First-principles data

With DFT (PBEsol), we obtain for a (010)-oriented Ca3Cu2O5 surface (#71) (5.7 Å thick layer) a surface energy of 1.22 J/m^2.
Calculations on the (010) surface of Pt2GeSi2 (P21/m) (5.4 Å film) with r2SCAN meta-GGA yield a workfunction of 4.69 eV.
With HSE06 hybrid DFT, we obtain for IrIn2 (#140) (remark: doubtful: it includes the strain energy of another functional's geometry) a heat of formation of -0.27 eV per atom.
Calculations on the (001) surface of BaNiSn (P213) (10.3 Å film) with PET-OMat-S (machine-learned potential) yield a surface energy of 0.61 J/m^2.
With DFT (PBEsol), we obtain for Mn4PAs3 (Pm) a lattice parameter a of 5.337 Å, a cell length b of 3.294 Å and a c-axis lattice parameter of 5.926 Å.
With DFT-LDA, we obtain for a Ge atom occupying a Hg lattice site in cinnabar-type mercury selenide (1-in-12 replacement) (remark: doubtful: it includes the strain energy of another functional's geometry) a substitution energy E_sub of 0.26 eV.
With SOGGA, we obtain for HfCuSn (#157) a DOS near EF (about ±0.4 eV) of 0.460 states/eV per atom.
Calculations on the (010) surface of SrAl2TiO6 (C2/c) (11.0 Å film) with TM (remark: doubtful: it includes the strain energy of another functional's geometry) yield a surface energy of 2.13 J/m^2.
Calculations on the neutral Si vacancy in MgCu6Si2 (#123) (36-atom host supercell) with DFT (PBEsol) yield a DOS near EF (about ±0.4 eV) of 0.303 states/eV per atom.
With DFT (PBEsol), we obtain for a Cd atom occupying a Cu lattice site (site 1 of 2) in Cu2SbTe3 (#9) (1-in-12 replacement) a DOS near EF (about ±0.4 eV) of 0.435 states/eV per atom.
Calculations on the (100) surface of Pd2PtSn2 (Cmc21) (4.3 Å film) with HSE06 hybrid DFT yield a calculated bandgap of 0.00 eV.
With PET-MAD-S 1.6 (machine-learned potential), we obtain for a Be atom occupying a Si lattice site in Ti3C2Si MAX phase (1-in-8 replacement) a substitution energy E_sub of 1.41 eV.
Calculations on a (10-10)-oriented Zr6SiSb2 surface (#189) (19.5 Å thick layer) with HSE06 hybrid DFT yield a DOS near EF (about ±0.2 eV) of 0.431 states/eV per atom.
Calculations on neutral antisite Ga on the P sublattice (site 4 of 7) in InGa4Al2P7 (#160) (42-atom host supercell) with r2SCAN meta-GGA (remark: doubtful: the moment doesn't fit the electron count, so bands are partly filled on this k-mesh) yield a net spin magnetic moment per cell of 1.75 μ_B and a largest single-site spin moment (m_max) of 0.263 μ_B.
Calculations on the (110) surface of Ti3VFe4 (P4/mmm) (4.1 Å film) with DFT (PBEsol) (remark: doubtful) yield a largest single-site spin moment (m_max) of 0.443 μ_B.
Calculations on neutral antisite Au on the Ag sublattice (next to 4 Te) in AuAg5Te8 (#82) (28-atom cell, chemical potentials of the pure elements) with SCAN+rVV10 (remark: doubtful: it includes the strain energy of another functional's geometry) yield an E_form of 0.12 eV.